We ran r²SCAN+D3(BJ) on rhombohedral Zn3Al3Ga2 (space group R-3m) and found that its density of states within about 0.4 eV of the Fermi level is 0.300 states/eV per atom.
When the neutral point defect V_P (site 2 of 6) in rhombohedral GaAl6P6As (space group R3m) (periodic cell with 42 atoms) is calculated with HISS (remark: doubtful), the calculated widest gap near the Fermi level is 0.904 eV, the net spin moment of the cell is 0.500 μB and the largest spin moment on one atom is 0.055 μB.
We ran r²SCAN+SOC on the (110) surface of Ru4RhAl5 (space group P4/mmm) (8.4 Å film) and found that its density of states within about 0.2 eV of the Fermi level is 0.710 states/eV per atom.
We ran PET-OMat-S+D3(BJ) (machine-learned potential) on the point defect Au_Cu in triclinic CuC4NH3I (space group P-1) (1-in-4 replacement) and found that its substitution energy is 0.67 eV.
When monoclinic Sc8AgGa2 (space group C2/m) is calculated with DFT (r2SCAN), the calculated band gap is 0.00 eV.
We ran DFT-PBEsol on the point defect Ca_Sn in A15 Nb3Sn (1-in-8 replacement) and found that its substitution energy is 3.53 eV.
When monoclinic Fe2Pd8Ag (space group C2/m) is calculated with DFT-PBEsol, the shortest distance between two atoms is 2.610 Å.
When the monoclinic Y2Pd2Cu3 (100) surface (space group C2/m) (13.3 Å thin film) is calculated with SG4, the work function is 3.27 eV.
We ran DFT (r2SCAN) on monoclinic Pb3S2Se (space group P21/m) and found that its shortest distance between two atoms is 2.991 Å.
When the trigonal Nb5Mo4 (0001) surface (space group P-3m1) (8.3 Å thin film) is calculated with hybrid DFT (HSE06), the density of states within about 0.2 eV of the Fermi level is 0.657 states/eV per atom.
When tetragonal Sr4RuFe3O12 (space group P4/mmm) is calculated with DFT (r2SCAN), the lattice constant a is 5.490 Å and the lattice constant c is 7.747 Å.
When the orthorhombic Ir6Zn5Ge (010) surface (space group Cmmm) (6.4 Å thin film) is calculated with PET-MAD-S 1.6 (machine-learned potential), the surface energy is 1.90 J/m².
When tetragonal ZrTi3N4H4 (space group I4mm) is calculated with DFT-PBEsol, the volume is 9.8 Å³ per atom.
We ran optPBE-vdW on the point defect Nb_Ge in L12 Ni3Ge (1-in-8 replacement) and found that its density of states within about 0.4 eV of the Fermi level is 0.596 states/eV per atom.
We ran DFT (r2SCAN) on tetragonal ScPd7Ga2 (space group I4/mmm) and found that its lattice constant a is 4.045 Å and its lattice constant c is 19.62 Å.
When tetragonal CsLiCl2 (space group P4/nmm) is calculated with DFT (r2SCAN), the lattice constant a is 4.909 Å and the lattice constant c is 9.472 Å.
When a sheet of Co2Te2ClBr (space group Pmm2) (1 layer) is calculated with DFT (r2SCAN), the density of states within about 0.2 eV of the Fermi level is 0.320 states/eV per atom, the spin polarisation near the Fermi level is 4.21 % and the largest spin moment on one atom is 0.347 μB.
We ran HISS on the (100) surface of Y3Pd2 (space group P4/mbm) (11.5 Å film) and found that its density of states within about 0.2 eV of the Fermi level is 0.777 states/eV per atom.
We ran r²SCAN+rVV10 on Zr substituting for Te (6-fold site) in Te4O9 (space group R-3) (1 in 8) and found that its substitution energy is -4.59 eV.
We ran r²SCAN+rVV10 on the point defect Al_O in tetragonal BaO2 (space group I4/mmm) (1-in-32 replacement) and found that its substitution energy is 4.91 eV.
We ran HISS+SOC on orthorhombic IrPdGe2 (space group Pmn21) and found that its density of states within about 0.2 eV of the Fermi level is 0.117 states/eV per atom.
When the neutral point defect V_Ca in orthorhombic CaScCuS2Te (space group Cmcm) (36-site supercell, all Δμ = 0 relative to the elemental phases) is calculated with DFT (LDA) (remark: doubtful: it includes the strain energy of another functional's geometry), the formation energy is 3.83 eV.
We ran DFT (r2SCAN) on a (001) thin film of Ti2MoGe2Si4 (~13 Å thick, indexed on the ordered crystal's axes, outermost Si replaced by Ni) and found that its work function is 4.35 eV.
We ran DFT-PBEsol on the (010) surface of Nb3MoRu2 (space group Cmmm) (13.4 Å film) and found that its surface energy is 2.41 J/m².